Simulation summary

At the DFT-PBEsol level, Ge2Si (space group I-4m2) (-1% biaxial strain in the (001) plane) shows a strain energy of 2.131 meV atom⁻¹ and an average in-plane stress (σxx + σyy)/2 (tensile > 0) of -1.517 GPa.
At the WC level, InAlSb2 (space group P3m1) shows a theoretical energy gap of 0.46 eV.
According to DFT (r2SCAN), MgGeO3 (space group Cm) has a lattice constant a of 12.41 Å, a b-axis lattice constant of 2.970 Å, a lattice parameter c of 6.004 Å, a theoretical density of 4.485 g cm⁻³, a mean nearest-neighbour (NN) spacing of 1.826 Å and an angle between the a and c axes of the conventional cell of 104.1 °. As measured, MgGeO3 (ilmenite, R-3) has a density of 4.97 g/cm³.
According to DFT-PBE, MgZnO2 (space group P3m1) (under biaxial strain of +0.5% in the (0001) plane) has a mh* (harmonic average over directions) of 0.849 m0, a strain energy of 0.335 meV atom⁻¹ and an average in-plane stress (σxx + σyy)/2 (tensile > 0) of 0.982 GPa.
At the DFT (LDA) level, Ge2Ga2Se5 (space group P-3m1) (at 4 GPa) shows a mean atomic volume of 19.5 Å^3/atom.
At the PBE+D3(BJ) level, Ga4TeSe3 (space group P3m1) (under biaxial strain of -3% in the (0001) plane) shows a theoretical direct band gap of 0.651 eV.
At the MACE-MPA-0 (machine-learned potential) level, Ga4Te2SeS (space group Pm) shows a mean atomic volume of 28.9 Å^3/atom.
At the DFT (LDA) level, rock-salt VN (remark: without LO-TO splitting) shows a maximum zone-center phonon frequency (no LO-TO splitting) of 413 cm⁻¹.
According to PET-OMat-S (machine-learned potential), RuCo2NiSi8 (space group Cm) (ε_[001] = -1%, uniaxial) has a mean atomic volume of 13.6 Å^3/atom.
At the SCAN level, WMoIrPt (space group Pmm2) (+2% uniaxial strain along [001]) shows a theoretical energy gap of 0.00 eV.
According to DFT-PBE, TiAs (space group P63/mmc) (under biaxial strain of +1% in the (0001) plane) has a mean density of states in a window of roughly ±0.2 eV centred on EF of 0.490 states/eV per atom, a strain energy of 1.748 meV atom⁻¹ and an average in-plane stress (σxx + σyy)/2 (tensile > 0) of 1.718 GPa.
According to DFT-PBE, Zr2Ti2VN5 (space group R-3m) has a mean density of states in a window of roughly ±0.2 eV centred on EF of 0.472 states/eV per atom.